Simulation summary

Q: What does HSE06-D3(BJ)//r2SCAN+rVV10 give for the reaction AsH2* + H* → AsH* + H2(g) (elimination from an adsorbed fragment; the group's H leaves with the other site's H) at two bonded surface atoms (Si-AsH2 and Si-H) on silicon (110) passivated with hydrogen except at the sites involved (slab area 1.25 nm² per cell) (remark: not checked against measurements; a spin crossing wasn't calculated)?
A: The activation barrier is 2.11 eV and the overall barrier (largest rise from any state to a later one, desorption included) is 2.11 eV.

Task: estimate the RPBE//r2SCAN+rVV10 result for the reaction O-H* + SiMe2(NMe2)2 → O-SiMe(NMe2)2* + CH4 (first ligand exchange) on α-cristobalite SiO2(101) with 4.9 single silanols per nm² (1.63 nm² cell) (remark: r2SCAN+rVV10 missed its lab check on barriers).
Answer: activation barrier (from the adsorbed state) 2.13 eV, transition-state energy (relative to the separated reactants) 2.18 eV, reverse barrier (from the adsorbed products) 2.93 eV and overall barrier (largest rise from any state to a later one, desorption included) 2.18 eV

Q: What does r2SCAN+rVV10 give for the reaction Ru(dmbd)(CO)3 → Ru(dmbd)(CO)2* + CO (Ru(dmbd)(CO)3 = tricarbonyl(2,3-dimethylbutadiene)ruthenium) on amorphous Si3N4 with 4.3 NH2 and 4.3 NH per nm² (1.16 nm² cell) (remark: this method missed its lab check on barriers; its edge-sharing tetrahedra may be unusually reactive; one patch of a glass that a learned potential made; the slab has a lower form)?
A: The activation barrier (from the adsorbed state) is 1.78 eV and the transition-state energy (relative to the separated reactants) is 1.00 eV.